Simulation summary

| crystal | case | functional | remark | smallest-magnitude principal value of the ⁷³Ge hyperfine tensor [MHz] | ⁷³Ge principal hyperfine coupling constant of intermediate magnitude [MHz] | principal ⁷³Ge HFCC of greatest magnitude [MHz] |
|---|---|---|---|---|---|---|
| Ge | divacancy (VGe–VGe), at the measured lattice, charge -3, spin 1/2, about C1 symmetry, nucleus: Ge with 4 Ge at 2.45 to 2.52 Å, 2.52 Å from the atom with the most spin | HSE06 | probably depends on the cell's size; sensitive to the k-mesh; rough, as it's sensitive to the k-mesh; the isotropic part lacks core polarization | -18.0 | -18.8 | -25.8 |